Simulation summary

- FeO (C2/c, #15): r2SCAN+U, by a search for non-collinear orders total magnetization from a noncollinear calculation 0.00 μB per formula unit
- MnFe5Al4 (Pmmm): r2SCAN+DMFT at 600 K with a fixed double counting, paramagnetic DMFT gap in the paramagnetic phase 0.0 eV, largest single-axis instantaneous local moment from dynamical mean-field theory 2.91 Bohr magnetons, DMFT persistent local moment 2.31 Bohr magnetons
- PbZrO4 (P2/c, #13): DFT-r2SCAN total magnetic moment per atom 0.00 μ_B/atom
- half-Heusler ThRhSb, (110) slab: DFT-r2SCAN surface energy 1.18 J m⁻²
- Cd(NH2)I (Pmma, #51): r2SCAN+rVV10 elastic shear modulus 9 GPa, Young's modulus (Y) 24 GPa
- SrAg3Sb2 (P-3m1, #164), (01-11) slab: DFT-r2SCAN (remark: perhaps lowered by a distortion) surface energy 0.47 J m⁻²
- Zr3SnO8 (P1, #1): DFT-r2SCAN bulk modulus 201 GPa
- Ba2GeSe (Cmcm): r2SCAN+rVV10 bulk modulus 35 GPa
- Sr2(NO3)(OH)3 (P-62m, #189): r2SCAN+rVV10 total magnetic moment per atom 0.00 μ_B/atom
- Al(SeH)Se (Pm): DFT-HSE06 theoretical Eg^dir 4.17 eV
- SrS2 (I4/mcm, #140): diffusion Monte Carlo on cohesion (with LDA's fixed nodes) DMC cohesive energy 4.14 eV atom⁻¹
- γ-Na2BeF4 (Pnma, #62): diffusion Monte Carlo on cohesion (with LDA's fixed nodes) DMC cohesive energy 4.59 eV atom⁻¹